Simulation summary

Compound & Symmetry & System & Theory & Remark & Isotropic hyperfine coupling constant a_iso for ¹¹⁵In [MHz] & ¹¹⁵In dipolar hyperfine coupling T (A∥ = A_iso + 2T) [MHz] \\
\hline
bixbyite diindium trioxide & Ia3̄ & Zn_In–Fᵢ pair, charge -1, spin 1/2, on the In site with 6 O at a mean 2.18 Å, about C1 symmetry, nucleus: In with 6 O at 2.13 to 2.27 Å, 2.27 Å from the atom with the most spin & r²SCAN on HSE06 geometries & the isotropic part lacks core polarization & -75.8 & -2.35 \\